[RPBE on rescaled r²SCAN geometries] Al (aluminum) in Fm-3m, no. 225, Cu_Al–S_Al pair (with S off-center), 108-site supercell, pair separation 3.11 Å, lattice-site separation 2.82 Å, no common host neighbors, S coordinated by 3 Al (remark: the same calculation in r2SCAN missed its lab check on indium's pairs in Cu and Ag; may include binding to the vacancy beside S; may not be converged with the k-mesh): binding energy (positive for attraction) = 0.028 eV
[LAK on r²SCAN geometries] amorphous oxide with a metal composition of In:Ga:Zn = 2:1:2, Ga atom (neighbours O at 1.84, 1.90, 1.93 and 1.98 Å; H at 1.89 Å; nearest metal Zn at 2.89 Å; 1.89 Å from the defect) at an O vacancy holding one H (charge 0; as H on metal; the missing O was bonded to 2 In and 1 Ga; nearest metals Ga at 1.6 Å, In at 1.7 Å, Ga at 3.3 Å, In at 3.4 Å and Zn at 3.5 Å) (remark: a learned potential made the glass; it may ionize in a larger cell; this form is never the stable one in HSE06): s-like net spin within the atom's PAW radius = 0.002 electrons, p-orbital spin population in the atom's PAW sphere = 0.006 electrons, d component of the site-projected spin magnetisation (PAW sphere) = 0.004 electrons
[PBEsol] α-cristobalite SiO2(101) with 4.9 single silanols per nm², band of the scissor of CH2 bonded to C and O (2 modes per cell) at the reacting site after the step O-HfCl3* + glycol → O-HfCl2(OCH2CH2OH)* + HCl (earlier: HfCl4 binds at O-H and loses Cl as HCl), 1.6 nm² cell (remark: such values missed their lab check in r2SCAN+rVV10; another conformer than in r2SCAN+rVV10; the product may have lower forms): harmonic band position averaged over modes with intensities as weights = 1421 cm⁻¹
[detailed balance with unit sticking on rev-vdW-DF2] CH3F* on Co/Si-terminated CoSi2(110) (remark: this method missed its lab check on binding energies): base-10 logarithm of the desorption rate constant in s⁻¹ at 200 °C = 12.1, base-10 logarithm of the desorption rate constant in s⁻¹ at 300 °C = 12.4, base-10 logarithm of the desorption rate constant in s⁻¹ at 400 °C = 12.6
[optB88-vdW//rev-vdW-DF2] surface dissociation step HfBr2* + * → HfBr* + Br* on Hf/N-terminated HfN(100) (remark: this method puts whole depositions too far uphill): reaction energy with each species adsorbed separately = 0.81 eV
[HSE06] zinc-blende ZnS, substitutional N on the S site, spin state with total moment 1 μB for defect charge +2 and 0 μB for defect charge +1 (remark: it has rearranged away from the named sites; from an extrapolated curve; such values missed their lab check): reorganisation energy λ for q = +2, starting at the q = +1 equilibrium geometry = 0.71 eV, Huang–Rhys S of the final charge state +2 after a vertical transition at the geometry of charge state +1 = 47
[r²SCAN-D4//ωB97X-D3(BJ)] the reactant complex of the gas-phase protolysis Ta(N(CH3)2)5 + CH3OH → Ta(N(CH3)2)4(CH3O) + HN(CH3)2, singlet (remark: not checked against measurements): enthalpy at 298 K with respect to the infinitely separated reactants = -32.2 kJ mol⁻¹
[r²SCAN+rVV10] hydroxylated β-Ga2O3(010), with 5.8 terminal OH and 5.8 bridging OH per nm², reaction O-GaMe2* + H2O2 → O-GaMe(OMe)* + H2O (oxidant's insertion; following O-H* + GaMe3 → O-GaMe2* + CH4; the grafted Ga is bonded to one O and one OH of the surface), 1.37 nm² cell: ZPE correction to the activation barrier, relative to the adsorbed state = -0.05 eV, zero-point correction to ETS, with the separated reactants as the zero of energy = 0.01 eV, zero-point energy correction to the adsorption energy before reaction = 0.06 eV, ΔZPE of reaction (separated reactants → separated products) = 0.03 eV
[r²SCAN on PBEsol geometries] CuAl2 (copper dialuminide) in I4/mcm, no. 140, random substitution of copper by cobalt, defect-to-lattice-site ratio 2.9:100, corresponding to 9% of the copper positions: approximate Cu share of the projected DOS at the Fermi level = 44 %, approximate Al share of the projected DOS at the Fermi level = 39 %, approximate Co share of the projected DOS at the Fermi level = 17 %
[TASK] O interstitial near the amorphous HfO2/amorphous In2O3 interface, located 2.4 Å from interface 1 within a-HfO2, at q = +2 bonded to 1 Hf + 2 O, at q = -2 bonded to 2 Hf + 2 In (remark: one site in one model; a metastable level in HSE06; the glass itself may hold the carrier; the defect moves or rebonds away from this site; the same calculation in HSE06 missed its lab check): Fermi level above the amorphous In2O3 VBM at which charge states -1 and -2 have equal formation energy = 0.25 eV
[B2GP-PLYP-D3(BJ)//ωB97X-D3(BJ)] gaseous W(CO)5(PMe3), name: pentacarbonyl(trimethylphosphine)tungsten (remark: not checked against measurements; more diffuse functions might bind the anion more): adiabatic electron affinity (AEA) = 0.08 eV, VDE (anion) = 0.08 eV
[r²SCAN molecular dynamics] Ge(111), with one H on each top Ge atom, recoil ejection of Ge from the surface, kick along the outward normal to the Ge atom, which has 4 Ge-Ge bonds to the surface and lies 2.34 Å below the highest atom, 1.25 nm² cell at 0 K, one trajectory after a recoil of 11.12 eV: change in potential energy ΔU at t = 9.72 fs = 1.00 eV, change in potential energy ΔU at t = 20.49 fs = 1.97 eV, change in potential energy ΔU at t = 29.98 fs = 2.46 eV, change in potential energy ΔU at t = 41.74 fs = 3.22 eV, change in potential energy ΔU at t = 54.09 fs = 4.13 eV, change in potential energy ΔU at t = 65.04 fs = 5.20 eV